r²SCAN+U+rVV10 predicts that CsTlMn₂Br₆ (space group C2/c) has a formation energy from the elements of -1.30 eV atom⁻¹.

r²SCAN+rVV10 predicts that GeO (space group Imm2) has a formation energy from the elements of -1.16 eV atom⁻¹. In experiments on GeO (phase not stated), the formation enthalpy is -62.6 kcal/mol (298.15 K, brown form).

r2SCAN predicts that Rb₃CaHg₂F₉ (space group P3̄m1) has a formation energy from the elements of -2.68 eV atom⁻¹.

r²SCAN+rVV10 predicts that Ba3CaPd2 (space group C2/m) has a formation energy from the elements of -0.40 eV atom⁻¹.